Calculated properties

HSE06 on r²SCAN geometries predicts that an In atom (bonded to 6 O; 3.84 Å from the defect) at interstitial H (charge +1; as a hydroxyl; nearest metals In at 2.6 Å, Ga at 2.7 Å, In at 2.7 Å, In at 3.3 Å and In at 3.4 Å) in In-Ga-Zn oxide (amorphous, 10:1:1 metal atomic ratio) (remark: such values missed their lab check, which had only other elements; a learned potential made the glass; includes a lasting rearrangement of the glass) has a quadrupole coupling C_Q of ¹¹⁵In of -217 MHz.

r²SCAN on HSE06 geometries predicts that Al(Zr)-V(O) in monoclinic ZrO₂ (charge 0, spin 1/2, on the O site with 3 Zr at a mean 2.09 Å, about C1 symmetry, nucleus: Zr with 6 O at 2.04 to 2.26 Å, with the most spin) (remark: hardly checked against measurements for such a metal; the orbital term is left out, and may be large; the isotropic part lacks core polarization; in a test radical the isotropic part was over 25% off the all-electron value) has an axial ⁹¹Zr hyperfine coupling b (A∥ = a + 2b) of -14.3 MHz.

G0W0@ωB97X-D3(BJ)//ωB97X-D3(BJ) predicts that gaseous Hf(NH2)3 (name: triamidohafnium) (remark: not checked against measurements) has a binding energy of occupied level 7 (counted from the highest, with levels of like energy grouped) of 25.5 eV and a binding energy of occupied level 8 (counted from the highest, with levels of like energy grouped) of 39.4 eV.

ωB97X-D3(BJ) predicts that gaseous AsH(OiPr)2⁻ (doublet, anion of: diisopropoxyarsine) has a lowest Hirshfeld spin population on one isopropoxo ligand of 0.11 and a highest Hirshfeld spin population on one isopropoxo ligand of 0.12.

r²SCAN+rVV10 predicts that the etch step (*O)3Si(NH2) + HCl(g) → (*O)2SiCl(NH2) + *OH (HCl breaking the Si-O back bond) on α-cristobalite SiO2(101) with 4.9 NH2 per nm² (1.63 nm² cell) (remark: a proton is already shared or passed in the adsorbed state; the surface is metastable, as it has a lower form) has a zero-point correction to the activation barrier (from the adsorbed state) of 0.02 eV and a zero-point correction to the adsorption energy before reaction of 0.13 eV.

harmonic transition-state theory on RPBE//rev-vdW-DF2 predicts that the reaction Ni(EtCp)2* → Ni(EtCp)* + (EtCp)* on Ni(111) (remark: only an estimate, as no saddle converged) has a log10 of the backward rate constant in s⁻¹ (300 °C, per site at unit coverages) of -8.3 and a log10 of the reaction probability per collision from the gas (300 °C) of -16.7.

B3LYP-D4/C-PCM predicts that the first intermediate in the aqueous cleavage of the Si-Si bond of Si(OH)-Si at a corner of a ten-atom cage cut from silicon and capped with H, as on a (111) face (a cluster model of silicon) by water (helped by H3PO4) (3 further explicit waters, etchant at 1 mol/L, associative path; at this point: adduct) has a Si-Si distance (bond to the leaving group) of 2.892 Å.

BEEF-vdW on rev-vdW-DF2 geometries predicts that an ordered monolayer of the carboxylic acid C13H26O2 (R-COOH → RCOO* + ½ H2, R = dodecyl) on Nb(110) (clean surface) (4.34 molecules per nm², 1 per cell) (remark: not checked against measurements) has a work function of the uncoated surface of 4.68 eV.